Crystal  Space group  Case  Functional  Result
wurtzite GaN  P63mc  vacancy of Ga, charge 0, spin 3/2, about C3v symmetry  HSE06  total spin-up minus spin-down population of the Ga atoms -0.06 electrons; total spin-up minus spin-down population of the N atoms 3.06 electrons
IGZO  P2/m, No. 10  N_{O}-Si_{Ga} complex, S = 1/2 center in charge state +1 on the O site (2 Ga + 2 Zn, d_avg = 2.03 Å), symmetry close to C1, host with ordered rows of Ga and Zn  DD-PBE0 on HSE06 geometries  total spin-up minus spin-down population of the Ga atoms -0.01 electrons; total spin-up minus spin-down population of the In atoms 0.00 electrons; total spin-up minus spin-down population of the N atoms 0.83 electrons; total spin-up minus spin-down population of the O atoms 0.17 electrons; total spin-up minus spin-down population of the Si atoms 0.00 electrons; total spin-up minus spin-down population of the Zn atoms 0.01 electrons
beta-gallium oxide  -  N_{O}-V_{Ga} complex, charge state +3, S = 1/2, at the Ga site coordinated by 4 O (average distance 1.84 Å) and the O site coordinated by 3 Ga (average distance 1.91 Å), approximately Cs symmetry  DD-PBE0 on HSE06 geometries  total spin-up minus spin-down population of the Ga atoms 0.02 electrons; total spin-up minus spin-down population of the N atoms 0.49 electrons; total spin-up minus spin-down population of the O atoms 0.49 electrons